* O interstitial near the amorphous Al<sub>2</sub>O<sub>3</sub>/amorphous InGaZn<sub>4</sub>O<sub>7</sub> interface, 7.0 Å into the amorphous InGaZn4O7 from interface 2, bonded to 1 In + 3 Zn at charge +2, bonded to 1 Ga + 2 In + 1 Zn at charge -2: TASK (remark: one site in one model; shallow levels aren't counted; the defect moves or rebonds away from this site) most stable defect charge state with the Fermi energy at the amorphous InGaZn<sub>4</sub>O<sub>7</sub> valence-band edge 0.00 e, q at E<sub>F</sub> = E<sub>CBM</sub> of amorphous InGaZn<sub>4</sub>O<sub>7</sub> -2 e
* O-deficient site (V_O) with 2 H added, close to the a-HfO<sub>2</sub>/a-InGaZn<sub>4</sub>O<sub>7</sub> interface, 0.9 Å deep in a-InGaZn<sub>4</sub>O<sub>7</sub>, measured from interface 2: HSE06 (remark: one site in one model; shallow levels aren't counted; the passivant doesn't stay bonded at the defect; a nearby site is lower; a lower state of another sort isn't counted; includes a wider rearrangement of the stack) most stable defect charge state with the Fermi energy at the amorphous InGaZn<sub>4</sub>O<sub>7</sub> valence-band edge 4 e, q at E<sub>F</sub> = E<sub>CBM</sub> of amorphous InGaZn<sub>4</sub>O<sub>7</sub> 2 e